rhombohedral Li₂SnWO₆ (R3, No. 146) was studied in r2SCAN, where its formation energy equals -2.24 eV/atom.
tetragonal RuCoNi₂Si₈ (P4mm, No. 99) was studied in PBE, where its formation energy equals -0.39 eV/atom.
orthorhombic ordered Ge₀.₅Sn₀.₅V₂C₂ (Imm2, No. 44) was studied in PBEsol, where its formation energy equals 0.46 eV/atom.
tetragonal ZnSn₂O₃ (P4/nmm, No. 129) was studied in vdW-DF2 (remark: doubtful: it includes the strain energy of another functional's geometry), where its formation energy equals -1.38 eV/atom.
trigonal InGa₂BN₄ (P3m1, No. 156) was studied in PW91 (remark: doubtful: it includes the strain energy of another functional's geometry), where its formation energy equals -0.07 eV/atom.
Within r2SCAN+rVV10, trigonal HfZrVO₆ (P3m1, No. 156) (remark: doubtful: it includes the strain energy of another functional's geometry) is found to have a formation energy of -3.33 eV/atom.
Within PBEsol, tetragonal ordered Cs₀.₅Rb₀.₅F (P4/mmm, No. 123) is found to have a formation energy of -2.64 eV/atom.
Within PBE, orthorhombic La₂CdSi (Amm2, No. 38) is found to have a formation energy of -0.46 eV/atom.
Within LDA, Al3InGaN5 (R3m) is found to have a formation energy of -0.93 eV/atom.
Within MACE-MPA-0 (machine-learned potential), tetragonal TiWIr₂ (P4/mmm, No. 123) is found to have a formation energy of -0.52 eV/atom.
tetragonal ZnSnO₂ (P4mm, No. 99) was studied in PBE+D3, where its formation energy equals -1.24 eV/atom.
tetragonal CuSnO₂ (P4mm, No. 99) was studied in rev-vdW-DF2, where its formation energy equals -0.96 eV/atom.
Within LDA, WC-type VN is found to have a formation energy of -1.63 eV/atom. As measured, VN (face centred cubic, Fm-3m) has a formation enthalpy of -218 kJ/mol.
Within PBEsol, tetragonal Fe₆PdNi (P4/mmm, No. 123) is found to have a formation energy of 0.08 eV/atom.
Within PBE, Li6PAs (P-6m2) is found to have a formation energy of -0.72 eV/atom.
Within LDA, rhombohedral BaAu₄S₆ (R3̄m, No. 166) is found to have a formation energy of -0.29 eV/atom.